[HSE06 hybrid DFT] Cd2TaNbO7 (Cm) (remark: doubtful: it includes the strain energy of another functional's geometry): energy of mixing from Cd2Nb2O7 and Cd2Ta2O7 in the C2/m structure = 0.176 meV/atom